ordered RuAl1.5Ga0.5 in C2, monoclinic / HSE06 / mean nearest-neighbour (NN) distance of aluminum for a coordination number of 10 2.642 Å / mean nearest-neighbour (NN) distance of gallium for a coordination number of 10 2.644 Å
Mg6Pd2AlGa in Pmm2, orthorhombic / r2SCAN / mean nearest-neighbour (NN) distance of aluminum for a coordination number of 10 2.868 Å